| compound | space group | method | average volume per atom [A^3/atom] |
|---|---|---|---|
| SnHgCu2SeS2Te | Cm | PBEsol | 23.6 |
| TaZrAs2 | P-6m2 | PET-OMat-S (machine-learned potential) | 19.4 |